Calculated properties

r2SCAN gives Sc3PtGa2 (space group P4/mmm) an absorption of a small sphere in water (400 to 700 nm) of 17 μm²/μm³ and an absorption of a small sphere in water (700 to 1350 nm) of 4.3 μm²/μm³. r2SCAN predicts that MgPdCu2 (space group P4/mmm) has an absorption of a small sphere in water (400 to 700 nm) of 23 μm²/μm³ and an absorption of a small sphere in water (700 to 1350 nm) of 3.7 μm²/μm³. r2SCAN gives HfIr6Zn5 (space group Cmmm) an absorption of a small sphere in water (400 to 700 nm) of 15 μm²/μm³ and an absorption of a small sphere in water (700 to 1350 nm) of 7.8 μm²/μm³. r2SCAN gives La3Cu2In7 (space group R-3m) an absorption of a small sphere in water (400 to 700 nm) of 13 μm²/μm³ and an absorption of a small sphere in water (700 to 1350 nm) of 3.5 μm²/μm³.